Computed values

formula; symmetry; method; lattice energy [kJ mol⁻¹]; crystal lattice energy with the vdW correction omitted [kJ mol⁻¹]
C6H2F4; P21/c; r²SCAN+D4; 60.7; 29.4